formula & space group & case & method & remark & result & expt. \\
\hline
Mg2Zn & - & (001) film, about 14 Å thick & LDA & - & N(E) within ~0.2 eV of E$_F$ 0.366 states/eV per atom & - \\
SiO2 & Ima2 & neutral O vacancy (site 2 of 3), 36-atom cell, Si-rich & PBEsol & - & energy of formation 1.2 eV & - \\
CsCl-type ruthenium monosilicide(110) & - & 12.3 Å film & PBE & - & N(E) within ~0.2 eV of E$_F$ 0.295 states/eV per atom & - \\
dibismuth tritelluride (Bi$_2$Te$_3$) & R-3m, no. 166 & 2D sheet, 2 layers & HSE06 & - & calculated minimum direct band gap 0.908 eV & bulk Bi2Te3 (R-3m): smallest direct gap 0.18 eV \\
epsilon-SnAg$_3$(100) & Pmmn, no. 59 & 9.8 Å film & PBE+D3(BJ) & - & workfunction 4.4 eV & - \\
TiGeSi & C2/c & (001) surface, 4.3 Å film & vdW-DF2 & doubtful: it includes the strain energy of another functional's geometry & γ$_{surf}$ 1.1 J m⁻² & - \\
TiZrSe$_4$ & - & 2D sheet & PBEsol & - & calculated ε(lowest unoccupied) − ε(highest occupied) 0.000 eV & - \\
baddeleyite-type hafnium(IV) oxide & - & point defect Cu$_{Hf}$, 25% Cu & PBEsol0 & - & calculated largest spacing between adjacent energy levels near the Fermi level 3.914 eV; calculated ε(lowest unoccupied) − ε(highest occupied) 1.885 eV; net spin magnetisation per cell 1 μB; highest spin magnetic moment among all atomic sites 0.371 μB & undoped HfO2 (monoclinic, P21/c): band gap 5.8 eV \\
LaYO3 & - & (010) film, about 8 Å thick (on the ordered crystal's own axes), with Sc for the outermost La & WC & - & ionization potential 4.7 eV & - \\
In2PSb & R3m & Sn substituting for Sb, 1 in 7 & PBEsol & - & N(E) within ~0.4 eV of E$_F$ 0.137 states/eV per atom & - \\
CoNi2Cu3 & Pmmm & - & EAM (force field) & - & G$_H$ 66.44 GPa; VRH Young's modulus 171.4 GPa; Poisson's ratio (Voigt–Reuss–Hill average) 0.289; aggregate compressional wave velocity V$_P$ 5.020 km/s; speed of sound (shear waves, polycrystal) 2.732 km/s; Debye characteristic temperature from elastic data 403.0 K & - \\
Cd$_5$S$_2$SeTe$_2$(11-20) & R3m, no. 160 & 8.7 Å film & PBE & - & ionization potential 5.3 eV & - \\
CaH$_2$O$_2$ & - & point defect F$_{O}$ in a sheet, 12.5% F & WC & - & ionization potential 5.0 eV & - \\
HfZrC2 & R-3m & (10-10) surface, 3.8 Å film & PBE & doubtful: it includes the strain energy of another functional's geometry & γ$_{surf}$ 2.8 J m⁻² & - \\
Zn₂AsBr & R3m & - & SevenNet-0 (machine-learned potential) & - & atomic volume 27 Å3/atom & - \\
Ag$_6$AsNO$_8$ & P23, no. 195 & - & PBE & - & formation enthalpy -0.2 eV per atom & - \\
Bi$_2$Hg$_3$S$_2$Cl$_8$ & C2/m, no. 12 & - & SevenNet-l3i5+D3(BJ) (machine-learned potential) & - & G$_H$ 9.71 GPa; VRH Young's modulus 26.42 GPa; Poisson's ratio (Voigt–Reuss–Hill average) 0.360 & - \\
Nb$_3$Ta$_2$ZrN$_6$ & Amm2, no. 38 & - & PET-OMat-S (machine-learned potential) & - & formation enthalpy -1.2 eV per atom & - \\
ZnCd$_3$Te$_4$(010) & Cm, no. 8 & 11.3 Å film & r2SCAN & - & ionization potential 5.5 eV & - \\
Sb$_2$SSeI$_2$ & Pmc2$_1$, no. 26 & - & HSE06@PBE & - & calculated energy gap 1.9 eV & - \\
2H-tungsten(IV) telluride & - & 2D sheet, 4 layers & rev-vdW-DF2 & - & ionization potential 4.8 eV & - \\
hafnium titanate (HfTiO$_4$) & P-42$_1$m, no. 113 & (100) surface, 9.4 Å film & PBE & doubtful: it includes the strain energy of another functional's geometry & γ$_{surf}$ 0.9 J m⁻² & - \\
SiWN2 & P3m1 & (11-20) surface, 8.7 Å film & PBE & - & γ$_{surf}$ 1.7 J m⁻² & - \\
CdAgLi$_2$(100) & F-43m, no. 216 & 4.6 Å film & PET-OMAD-S (machine-learned potential) & - & γ$_{surf}$ 0.7 J m⁻² & - \\